revPBE run on Ga4In2P5As (#8), -2.4% uniaxial strain along [100] finished: mean electron mass = 0.12 electron masses
DFT (r2SCAN) run on NbBiLi2O6 (#148), +1% biaxial strain in the (0001) plane, other dimensions held finished: mean electron mass = 0.67 electron masses
DFT (r2SCAN) run on CSiO4 (C2221) finished: mean electron mass = 0.55 electron masses
DFT (r2SCAN) run on CdSO4 (#216), at 1.5 GPa finished: mean electron mass = 0.56 electron masses
DFT (PBEsol) run on TiO2 (#137), on the lattice of HfO2 finished: mean electron mass = 0.68 electron masses [observed: unstrained TiO2 (anatase, I41/amd): electron mass 1 m_e (smallest effective mass, slightly oxygen-deficient)]
DFT (PBEsol) run on GaAlO3 (#161) finished: mean electron mass = 0.33 electron masses
PBE+D3(BJ) run on Sn3S5Se (#156), at 1.5 GPa finished: mean electron mass = 0.32 electron masses
DFT-LDA run on ZrCdO2Br2 (#99), on the lattice of PbZrO2Br2 finished: mean electron mass = 0.43 electron masses